DFT results

ensemble Monte Carlo (on r²SCAN's valleys corrected by HSE06) gives AsCdInMgSe2 [P3m1, #156] (bands: hse06, direction: fastest, kelvin: 300, field: 100, length: 50) a mean velocity of electrons over their first 50 nm at 100 kV/cm of 4.72 10⁷ cm/s and an electron mobility along the field by Monte Carlo of 2000 cm²/(V s). ensemble Monte Carlo (on r²SCAN's valleys corrected by HSE06) gives CdI [P-3m1] (bands: hse06, direction: fastest, kelvin: 300, field: 100, length: 50) a mean velocity of electrons over their first 50 nm at 100 kV/cm of 0.91 10⁷ cm/s and an electron mobility along the field by Monte Carlo of 190 cm²/(V s). ensemble Monte Carlo (on r²SCAN's valleys corrected by HSE06) predicts that MgZnS2 [P-4m2] (bands: hse06, direction: fastest, kelvin: 300, field: 100, length: 50) has a mean velocity of electrons over their first 50 nm at 100 kV/cm of 1.59 10⁷ cm/s and an electron mobility along the field by Monte Carlo of 340 cm²/(V s). ensemble Monte Carlo (on r²SCAN's valleys corrected by HSE06) predicts that zinc-blende SeZn (bands: hse06, direction: fastest, kelvin: 300, field: 100, length: 50) has a mean velocity of electrons over their first 50 nm at 100 kV/cm of 3.45 10⁷ cm/s and an electron mobility along the field by Monte Carlo of 900 cm²/(V s). ensemble Monte Carlo (on r²SCAN's valleys corrected by HSE06, with an input set by hand) gives ZB InP (bands: hse06, direction: fastest, kelvin: 300, field: 100, length: 50, screening: 0.01185) (remark: with an input chosen by hand) a mean velocity of electrons over their first 50 nm at 100 kV/cm of 4.94 10⁷ cm/s and an electron mobility along the field by Monte Carlo of 8000 cm²/(V s). ensemble Monte Carlo (on r²SCAN's valleys corrected by HSE06) gives AgCdSbSe4 [I-4, #82] (bands: hse06, direction: fastest, kelvin: 300, field: 100, length: 50) a mean velocity of electrons over their first 50 nm at 100 kV/cm of 1.95 10⁷ cm/s and an electron mobility along the field by Monte Carlo of 1000 cm²/(V s). ensemble Monte Carlo (on r²SCAN's valleys corrected by HSE06) gives AgAs2Ga2InS2 [Pmc21, #26] (bands: hse06, direction: fastest, kelvin: 300, field: 100, length: 50) a mean velocity of electrons over their first 50 nm at 100 kV/cm of 4.73 10⁷ cm/s and an electron mobility along the field by Monte Carlo of 2800 cm²/(V s). ensemble Monte Carlo (on r²SCAN's valleys corrected by HSE06) gives MgIn2SnP4 [I-42m] (bands: hse06, direction: fastest, kelvin: 300, field: 100, length: 50) a mean velocity of electrons over their first 50 nm at 100 kV/cm of 3.76 10⁷ cm/s and an electron mobility along the field by Monte Carlo of 2400 cm²/(V s).